{"compound": "α-cristobalite SiO2(101) with a single-silanol density of 4.9 nm⁻²", "system": "band of the O-H stretch of weakly hydrogen-bonded OH bonded to Si (one mode per cell) at the reacting site after the step O-H* + GaMe3 → O-GaMe2* + CH4, supercell cross-section 1.6 nm²", "method": "rev-vdW-DF2", "remark": "such values missed their lab check in r2SCAN+rVV10; the product may have lower forms", "ω_harm [1/cm]": 3441}
{"compound": "amorphous InGaZnO4 of low density (5.53 g/cm³)", "system": "Zn atom (bonded to 5 O; to 4 O without the defect; 3.93 Å from the defect) at interstitial H (charge +1; as a hydroxyl; nearest metals Zn at 2.5 Å, In at 2.6 Å, In at 2.6 Å, In at 2.7 Å and Ga at 2.9 Å)", "method": "HSE06 on r2SCAN geometries", "remark": "such values missed their lab check; a learned potential made the glass", "QCC C_Q for Zn-67 [MHz]": -23.6}
{"compound": "a-HfO2 with an OH site density of 6.7 sites/nm²", "system": "(cyclopentadienyl)tris(dimethylamido)hafnium adsorbed on a full inhibitor layer of butylphosphonic acid (bound by BuPO3H2 + OH* → PC4H10O3* + H2O; 3.3 per nm²), less one molecule per cell,, simulation cell cross-section 1.19 nm²", "method": "r2SCAN+rVV10", "remark": "one patch of a glass that a learned potential made", "d(N_mol···H_inh), shortest [angstrom]": 1.71, "vertical distance of the precursor's Hf above the undisturbed layer's highest heavy atom [angstrom]": -0.9, "net charge of the adsorbed molecule by Bader charge analysis [e]": 0.10}
{"compound": "reaction Ru(cymene)* → Ru(cyclo[C(C(CH3)2)CHCHC(CH3)CHCH])* + H* on Ru(0001)", "system": "cymene: p-cymene", "method": "optB88-vdW//rev-vdW-DF2", "remark": "the same calculation in rev-vdW-DF2 missed its lab check", "intrinsic activation energy of the surface step, from the adsorbed reactant [eV]": 1.03}